H_i in a-In-W-O (In:W = 5:1), site-averaged
functional: HSE
remark: a learned potential made the glass; not checked against measurements; leaves out levels buried in the valence band, so may be too shallow
occupied single-particle defect level vs. conduction band minimum, q = -1, hydroxyl adjacent to two trapped electrons: -1.39 eV

oxygen vacancy (V_O) in amorphous indium silicon oxide with In:Si = 14:1, site-averaged
functional: HSE06 (relaxed in HSE06)
remark: a learned potential made the glass; probably too shallow; leaves out levels buried in the valence band, so may be too shallow; some of its traps are shallow in r2SCAN, and may ionise in a larger cell
occupied Kohn–Sham defect level relative to the CBM, q = 0: -0.98 eV

H at an O vacancy site in amorphous In Sc oxide with In and Sc in the atomic ratio 5:1, site-averaged
functional: DD-PBE0
remark: a learned potential made the glass; not checked against measurements; leaves out levels buried in the valence band, so may be too shallow; some of its traps are shallow in r2SCAN, and may ionise in a larger cell
occupied Kohn–Sham defect level relative to the CBM, q = -1: -1.59 eV

interstitial hydrogen in amorphous indium tin zinc oxide (In:Sn:Zn = 3:1:2), site-averaged
functional: r²SCAN
remark: a learned potential made the glass; not checked against measurements; leaves out levels buried in the valence band, so may be too shallow; some of its traps are shallow in r2SCAN, and may ionise in a larger cell
occupied single-particle defect level vs. conduction band minimum, q = -1, hydroxyl adjacent to two trapped electrons: -0.16 eV

V_O in amorphous In-Sn-Zn-O (In:Sn:Zn = 4:1:1 at. ratio), site-averaged
functional: r²SCAN
remark: a learned potential made the glass; probably too shallow; leaves out levels buried in the valence band, so may be too shallow; some of its traps are shallow in r2SCAN, and may ionise in a larger cell
occupied Kohn–Sham defect level relative to the CBM, q = 0: -0.30 eV

H at an O vacancy site in amorphous In La oxide with In and La in the atomic ratio 5:1, site-averaged
functional: r²SCAN
remark: a learned potential made the glass; not checked against measurements; leaves out levels buried in the valence band, so may be too shallow; some of its traps are shallow in r2SCAN, and may ionise in a larger cell
occupied Kohn–Sham defect level relative to the CBM, q = -1: -0.40 eV

H at an O vacancy site in amorphous In Sn oxide with In and Sn in the atomic ratio 9:1, site-averaged
functional: HSE06 (relaxed in HSE06)
remark: a learned potential made the glass; not checked against measurements; leaves out levels buried in the valence band, so may be too shallow; some of its traps are shallow in r2SCAN, and may ionise in a larger cell
occupied Kohn–Sham defect level relative to the CBM, q = -1: -0.57 eV

H_i in a-In-Y-O (In:Y = 5:1), site-averaged
functional: HISS
remark: a learned potential made the glass; not checked against measurements; leaves out levels buried in the valence band, so may be too shallow; some of its traps are shallow in r2SCAN, and may ionise in a larger cell
occupied single-particle defect level vs. conduction band minimum, q = -1, hydroxyl adjacent to two trapped electrons: -1.15 eV